Computed values

We ran DFT (PBE) on an YCoC$_2$(010) slab (Amm2, orthorhombic) (11.3 Å film) and found that its mean distance to the nearest neighbour is 1.805 Å, its distance between the film's outermost nuclei is 10.19 Å and its shortest distance between two atoms is 1.334 Å.

We ran PBEsol+D3 on ordered BiSbTe$_{2.75}$Se$_{0.25}$ (Pm, monoclinic) (remark: doubtful: it includes the strain energy of another functional's geometry) and found that its energy of mixing from BiSbTe3 and BiSbSe3 in the C2/m structure is 7.372 meV/atom.

When a neutral Ga-on-Y antisite (GaY) in ordered Y$_3$Al$_{0.5}$Ga$_{0.5}$C (Fm$\bar{3}$m, cubic) (30-atom cell, from the pure elements) is calculated with DFT-LDA (remark: doubtful: it includes the strain energy of another functional's geometry), the defect formation energy is 2.1 eV.

We ran SevenNet-0 (machine-learned potential) on ordered BiOI$_{0.75}$Br$_{0.25}$ (Pm, monoclinic) (remark: doubtful: it relaxed to a cell whose proportions differ from the given one's by over 8%) and found that its volume is 27 Å³/atom.

We ran DFT (PBEsol) on ordered LiZnAs$_{0.75}$P$_{0.25}$ (P$\bar{4}$3m, cubic) and found that its calculated widest gap near the Fermi level is 0.670 eV and its calculated gap between filled and empty levels is 0.670 eV.

We ran DFT (PBEsol) on a hexagonal PtSn(10$\bar{1}$0) slab (14.3 Å film) and found that its density of states within about 0.2 eV of the Fermi level is 0.440 states/eV per atom.

When a (100)-oriented film of TiO$_2$ (about 9 Å thick, with Se for the outermost O) is calculated with DFT (PBE) (remark: doubtful), the density of states within about 0.2 eV of the Fermi level is 0.340 states/eV per atom.

When S substituting for N (SN) (site 2 of 8) in GeSi$_2$N$_4$ (Pm, monoclinic) (1 in 16) is calculated with revPBE (remark: doubtful: it includes the strain energy of another functional's geometry), the substitution energy is 3.2 eV.

When the neutral Se vacancy (VSe) in ordered Sn$_{0.5}$Ge$_{0.5}$Se$_{0.5}$Te$_{0.5}$ (R3m, rhombohedral) (28-atom cell) is calculated with r2SCAN meta-GGA, the calculated widest gap near the Fermi level is 0.353 eV and the calculated gap between filled and empty levels is 0.093 eV.

When Hf$_3$Ti$_2$MoN$_6$ (P$\bar{6}$2m, hexagonal) is calculated with rSCAN (remark: doubtful: it includes the strain energy of another functional's geometry), the energy of mixing from HfTiN2 and HfMoN2 in the P-6m2 structure is -45.06 meV/atom.

We ran PW91 on Nb$_5$Si$_3$ (Fmmm, orthorhombic) and found that its density of states within about 0.4 eV of the Fermi level is 0.417 states/eV per atom.

When NbSiC$_2$ (P3m1, trigonal) is calculated with PET-OMat-S (machine-learned potential), the bulk modulus is 190 GPa.

We ran DFT (PBE) on a (100)-oriented film of Li$_2$AgCd (about 11 Å thick ({110} on the underlying cubic axes), with Cu for the outermost Ag) and found that its work function is 3.3 eV.

We ran r2SCAN meta-GGA on Sn substituting for Al (SnAl) (next to 4 N) in Ga$_4$Al$_2$N$_5$P (P3m1, trigonal) (1 in 8) and found that its lattice constant a is 3.291 Å, its lattice constant c is 16.22 Å, its mean distance from the doped site to its 4 nearest neighbours is 2.107 Å and its change in volume per atom is 2.280 %.

When Na$_9$Sb$_2$P (C2/m, monoclinic) is calculated with TPSS, the calculated widest gap near the Fermi level is 0.699 eV and the calculated gap between filled and empty levels is 0.699 eV.

We ran AM05 on an AgCdIn(110) slab (Fmmm, orthorhombic) (9.3 Å film) (remark: doubtful) and found that its density of states within about 0.2 eV of the Fermi level is 0.440 states/eV per atom.

When spinel ZnIn$_2$O$_4$ (Fd$\bar{3}$m, cubic) is calculated with DFT (PBEsol), the mean electron mass is 0.18 m_e.

We ran r2SCAN meta-GGA on In substituting for Si (site 1 of 8) in Si8C7Ge (Pm) (1 in 16) and found that its substitution energy is 0.8 eV.

We ran PET-OMAD-S (machine-learned potential) on TaNbN (P3m1, trigonal) and found that its bulk modulus is 245 GPa.

When a C40 NbSi$_2$(0001) slab (P6$_2$22, hexagonal) (4.4 Å film) is calculated with DFT (PBE), the density of states within about 0.2 eV of the Fermi level is 0.553 states/eV per atom.

When ordered Al$_{0.5}$In$_{0.25}$Ga$_{0.25}$Sb (P$\bar{4}$2m, tetragonal) is calculated with PET-OMat-S (machine-learned potential), the volume is 32 Å³/atom.

We ran HSE06@PBE on an antifluorite Li$_2$Se(110) slab (Fm$\bar{3}$m, cubic) (8.5 Å film) and found that its calculated smallest direct gap is 3.983 eV.

We ran DFT (PBEsol) on Sb substituting for Nb (SbNb) in TaNbCN (R3m, rhombohedral) (1 in 7) (remark: doubtful: it includes the strain energy of another functional's geometry) and found that its substitution energy is 6.1 eV.

We ran DFT-LDA on a GaAlO$_3$(11$\bar{2}$0) slab (R3c, rhombohedral) (4.9 Å film) and found that its electron affinity is 5.1 eV.

When rock-salt HfC (Fm-3m) is calculated with r2SCAN+rVV10, the density of states within about 0.4 eV of the Fermi level is 0.121 states/eV per atom.

We ran HSEsol on a sheet of Sn2Pt2S4Te3Se (remark: doubtful: the step to a band edge, which was taken from another method's bands, may not hold here) and found that its electron affinity is 4.9 eV.

When Ir substituting for Ru (IrRu) in LiRuF$_6$ (R$\bar{3}$, rhombohedral) (1 in 4) is calculated with r2SCAN meta-GGA, the calculated widest gap near the Fermi level is 0.966 eV and the calculated gap between filled and empty levels is 0.000 eV.

We ran DFT (PBEsol) on an AlBN$_2$(11$\bar{2}$0) slab (P3m1, trigonal) (4.3 Å film) and found that its surface energy is 1.6 J/m2.

We ran r2SCAN meta-GGA on the (101) surface of LaBiOSe2 (P4/nmm) (7.9 Å film) and found that its ionization energy is 4.4 eV.

When Rb2SnBr2Cl4 (I4/mmm) is calculated with r2SCAN meta-GGA (remark: doubtful), the hole mass (harmonic mean over directions) is 1.258 m_e.

When a freestanding sheet of β-MgCl$_2$ (1 layer) is calculated with DFT-LDA, the calculated band gap is 5.8 eV. Experimentally, bulk MgCl2 (R-3m) has a band gap of 9.2 eV.

When a sheet of Bi2SbGaTe6 (Cm) (2 layers) is calculated with rev-vdW-DF2 (remark: doubtful), the electron affinity is 5.0 eV.